amorphous InGaZnO4, O atom (bonded to 4 Zn; 3.02 Å from the defect) at an O vacancy (charge 0; the missing O was bonded to 3 In and 1 Zn; nearest metals In at 1.5 Å, In at 2.0 Å, In at 2.4 Å, Zn at 2.5 Å and Zn at 3.1 Å) by LAK on r2SCAN geometries (remark: such values missed their lab check; a learned potential made the glass) → C_Q (e²qQ/h) of ¹⁷O 3.08 MHz